DFT results

With WC, we obtain for a sheet of TaWTe3S an E_vac − E_F of 5.0 eV.
Calculations on a two-dimensional structure of Mo1 Se4 Zr1 with PBE yield an E_vac − E_F of 5.2 eV.
Calculations on a two-dimensional structure of S4 W1 Zr1 (on the lattice of WMoS4) with r2SCAN yield an E_vac − E_F of 5.4 eV.
Calculations on a sheet of GeSe2 with PBE yield an E_vac − E_F of 5.6 eV.
With PBE, we obtain for a two-dimensional structure of niobium(IV) selenide (+1% uniaxial strain along a shortest lattice vector) an E_vac − E_F of 4.9 eV.
Calculations on a sheet of WMoTe2S2 (+2.4% biaxial strain in its plane) with optB88-vdW yield an E_vac − E_F of 4.8 eV.
With HSE06, we obtain for a two-dimensional structure of Ce1 La1 Te6 (remark: doubtful: this k-mesh is coarse for a metal) an E_vac − E_F of 4.8 eV.
With PBE, we obtain for a two-dimensional structure of Hf1 S3 Se1 Sn1 (-2% uniaxial strain along a shortest lattice vector) an E_vac − E_F of 6.3 eV.
With LDA, we obtain for a two-dimensional structure of Re1 Se1 Te1 (remark: doubtful) an E_vac − E_F of 4.2 eV.
Calculations on a two-dimensional structure of Mo1 Re1 S2 Se2 with PBEsol (remark: doubtful) yield an E_vac − E_F of 4.7 eV.
With BLYP, we obtain for a two-dimensional structure of niobium(IV) sulfide an E_vac − E_F of 5.8 eV.
With BLYP, we obtain for a two-dimensional structure of Mo1 S4 Sn1 (on the lattice of VSnS4) an E_vac − E_F of 5.5 eV.
With PBE, we obtain for a two-dimensional structure of Ge2 S1 Se3 (remark: doubtful) an E_vac − E_F of 5.6 eV.
Calculations on a two-dimensional structure of Ge1 In2 Te4 (-0.75% biaxial strain in its plane) with PBEsol yield an E_vac − E_F of 5.2 eV.
With PBE, we obtain for a sheet of VOBr (+1% uniaxial strain along a shortest lattice vector) an E_vac − E_F of 5.0 eV.
With PBE, we obtain for a two-dimensional structure of Hf1 Se6 Ta1 Zr1 (+1.5% biaxial strain in its plane) an E_vac − E_F of 5.0 eV.